Simulation summary

compound & case & theory & remark & energy of the proposed path's top above the adsorbed reactant [eV] \\
\hline
the reaction SiI2CH3* → SiICH3* + I* on Si/Ti-terminated Ti5Si3(0001) & - & optB88-vdW//rev-vdW-DF2 & the same calculation in rev-vdW-DF2 missed its lab check; the program warned about an electronic state; no saddle was found on the path & 0.65 \\
Al(C2H5)3(ads) → Al(C2H5)2(ads) + C2H5(ads) on the Al-terminated (110) surface of Al3Ta at a C2H5 precoverage of 5.0 nm⁻² & cell cross-section 1.4 nm^2 & r2SCAN+rVV10//rev-vdW-DF2 & the same calculation in rev-vdW-DF2 missed its lab check on clean surfaces' barriers; it may split as it lands; the layer rearranges into a higher form than its reference, and a lower one may exist; no saddle, and the path may rise further & 1.58 \\
elementary step Si3H8* → SiH3SiH2SiH2* + H* on the Si termination of NbSi2(10-12) at 5.2 nm⁻² I precoverage & cell cross-section 1.53 nm^2 & r2SCAN+rVV10//rev-vdW-DF2 & the same calculation in rev-vdW-DF2 missed its lab check on clean surfaces' barriers; an adsorbed state may be short-lived; the surface itself rearranges; the layer rearranges into a higher form than its reference, and a lower one may exist; no saddle, as the path falls straight to the products & 0.06 \\
reaction Ni(CH3CH(CH2)CH3)(tmeda)Cl* → Ni(tmeda)Cl* + CH3CH(CH2)CH3* on Al-terminated NiAl(100) & tmeda: tetramethylethylenediamine & RPBE//rev-vdW-DF2 & no saddle, as the path falls straight to the products; further bonds break past the saddle & 0.20 \\